When the reaction GeH2(g) + H* → GeH3* (insertion in a surface bond) at a surface Si atom on hydrogen-terminated Si(111) surface (1.15 nm² cell) is calculated with r2SCAN+rVV10, the TS bond length of the new Ge-Si bond is 2.43 angstrom, the TS bond length of the new Ge-H bond is 1.71 angstrom, the TS bond length of the scissile Si-H bond is 1.79 angstrom and the lower bound on the imaginary barrier frequency ω‡ is 237 cm-1.